Calculated properties

Formula, Symmetry, System, Method, Remark, Result
AlAgCu4, "F-43m, #216", -, PBEsol, -, density of states within about 0.2 eV of the Fermi level 0.422 states/eV per atom
ReFePd, "P3m1, #156", -, PBEsol, not the ground state; doubtful, density of states within about 0.2 eV of the Fermi level 0.967 states/eV per atom; mean Fermi velocity 3.823 10⁵ m/s; shear modulus (Hill average) 130.5 GPa; Young's modulus (Hill average) 339.4 GPa; elastic constant C11 520.7 GPa; elastic constant C12 232.5 GPa
La2AgAuIn2Ga4, C2, +1.6% biaxial strain in the (001) plane, HSE06, -, "density of states within about 0.2 eV of the Fermi level 0.204 states/eV per atom; mean in-plane stress, positive in tension 2.223 GPa"
Rh2CuAl, P4/mmm, -, r2SCAN, -, "density of states within about 0.2 eV of the Fermi level 0.951 states/eV per atom; mean Fermi velocity 2.877 10⁵ m/s; Drude plasma energy (mean over directions) 4.873 eV; Drude plasma energy (in the basal plane) 4.651 eV; Drude plasma energy (along c) 5.290 eV; resistivity times mean free path, ρλ (mean over directions) 8.095 10⁻¹⁶ Ω m²"
1T-NbTe2, P-3m1, at 2 GPa, HSE06+D3(BJ), -, density of states within about 0.2 eV of the Fermi level 0.477 states/eV per atom; mean Fermi velocity 6.092 10⁵ m/s
ZrTiTa2Si2, "P4mm, #99", -, revTPSS, -, density of states within about 0.2 eV of the Fermi level 0.465 states/eV per atom
PdNi2Ga, "P4/mmm, #123", -, LAK, -, density of states within about 0.2 eV of the Fermi level 0.487 states/eV per atom; mean Fermi velocity 3.439 10⁵ m/s; spin polarisation near the Fermi level -55.58 %; largest spin moment on one atom 0.567 μB
Mo7Ag, "P4/mmm, #123", -, r2SCAN, -, density of states within about 0.2 eV of the Fermi level 0.799 states/eV per atom
nickel germanide, "P63/mmc, #194", -, HSE06, -, density of states within about 0.2 eV of the Fermi level 0.366 states/eV per atom; mean Fermi velocity 9.098 10⁵ m/s
Ni2AgSn, "P63/mmc, #194", -, BEEF-vdW, -, density of states within about 0.2 eV of the Fermi level 0.666 states/eV per atom
MgAg2Cu, "I4/mmm, #139", "(110) biaxial strain, ε = -1.2%", PBEsol, -, "density of states within about 0.2 eV of the Fermi level 0.293 states/eV per atom; mean Fermi velocity 12.02 10⁵ m/s; energy relative to the unstrained cell 2.050 meV/atom; mean in-plane stress, positive in tension -1.819 GPa"
CaCoAlSi2, "I-4m2, #119", -, LDA, -, density of states within about 0.2 eV of the Fermi level 0.543 states/eV per atom
HfZrO, "P3m1, #156", -, r2SCAN+rVV10, -, density of states within about 0.2 eV of the Fermi level 0.239 states/eV per atom; mean Fermi velocity 6.505 10⁵ m/s
Ti2Ge, "I4/mmm, #139", -, PBEsol, -, "density of states within about 0.2 eV of the Fermi level 0.916 states/eV per atom; Drude plasma energy (mean over directions) 3.839 eV; Drude plasma energy (in the basal plane) 4.071 eV; Drude plasma energy (along c) 3.329 eV; resistivity times mean free path, ρλ (mean over directions) 10.96 10⁻¹⁶ Ω m²; resistivity times mean free path, ρλ (in the basal plane) 9.935 10⁻¹⁶ Ω m²"
W2MoGeC4, "P3m1, #156", "(11-20)-plane biaxial strain: +1%, cell clamped out of plane", HSE06, -, "density of states within about 0.2 eV of the Fermi level 0.339 states/eV per atom; energy relative to the unstrained cell 4.174 meV/atom; mean in-plane stress, positive in tension 5.334 GPa"
Mn2PtGe, "P4/mmm, #123", uniaxially strained by -2.4% along [100], SCAN, -, density of states within about 0.2 eV of the Fermi level 0.539 states/eV per atom; mean Fermi velocity 4.789 10⁵ m/s; spin polarisation near the Fermi level 4.66 %; largest spin moment on one atom 3.895 μB